At the CCSD(T) with measured sublimation enthalpies level, the reaction RuCp2(g) + 9 O2(g) → Ru(s) + 8 CO2(g) + 2 CO(g) + 5 H2(g) shows a reaction enthalpy at 298 K of -37.46 eV.
At the CCSD(T) with measured sublimation enthalpies level, the net reaction IrF6(gas) + 3 SiH(CH3)3(gas) → Ir(solid) + 3 SiF(CH3)3(gas) + 3 HF(gas) shows a reaction enthalpy at 298 K of -12.25 eV.
According to ωB97M(2) with measured sublimation enthalpies, the reaction MoO2(acac)2(g) + 4 HCHO(g) → Mo(s) + 2 C2H2(g) + 10 CO(g) + 9 H2(g) (acac: acetylacetonate) (remark: the same calculation in ωB97M-V missed its lab check) has a reaction enthalpy at 298 K of 11.13 eV.
At the ωB97M-V with measured sublimation enthalpies level, the reaction 1/2 [RhCl(PF3)2]2(g) + 1/4 Si2H6(g) → Rh(s) + 2 PF3(g) + 1/2 SiCl2(g) + 3/4 H2(g) (remark: this method missed its lab check) shows a reaction enthalpy at 298 K of 0.45 eV.